B1 BaTe, 600 K | r2SCAN+rVV10 | size of cubic forces relative to harmonic forces in per cent for classical thermal motion: 28 | 100 × τ_4ph⁻¹/τ_total⁻¹ for heat-carrying modes: 29 | coherence contribution to lattice thermal conductivity in percent: 2
Ba4Bi3SbO12 in C2/m | r2SCAN + spin-orbit coupling (remark: The undoped crystal's own electrons and holes change the coefficient by 10 μV/K or more up to 10¹⁸ per cm³ at 900 K, and the second set's often at heavier doping and lower temperature too. Those values hang on the gap, and on giving electrons and holes the same relaxation time. r2SCAN usually makes a gap too narrow. HSE06 gives these bands a gap of 1.33 eV) | S (undoped, highest-σ direction, 600 K): -58 uV/K | S (undoped, highest-σ direction, 900 K): 18 uV/K | Seebeck coefficient S of the undoped material at 600 K along the axis of second-highest conductivity: 112 uV/K | Seebeck coefficient S of the undoped material at 900 K along the axis of second-highest conductivity: 98 uV/K | intrinsic S at T = 600 K along the principal axis with the smallest σ: -356 uV/K | intrinsic S at T = 900 K along the principal axis with the smallest σ: -150 uV/K
TbAg(C2O4)(SO4)·H2O in C2/m | r2SCAN+rVV10 | atomic volume: 11.8 Å³/atom
Lu3BiO3 in C2/m | r2SCAN | pressure shift rate of the highest-frequency vibrational mode: 6.0 cm-1/GPa | Grüneisen parameter of the highest-frequency mode: 1.20 | minimum mode Grüneisen parameter for frequencies at or above 50 cm-1: 0.4 | elastic bulk modulus: 111 GPa